According to LDA, intermetallic MnNi7 (Fm-3m, cubic) has a calculated band gap of 0.00 eV.